DFT results

[MACE-MPA-0 (machine-learned potential)] barium zirconium sulfide (space group R-3c, No. 167): elastic tensor component C11 = 96.12 GPa, elastic tensor component C12 = 74.69 GPa, elastic tensor component C13 = 47.21 GPa, elastic tensor component C33 = 98.45 GPa, elastic tensor component C44 = -21.85 GPa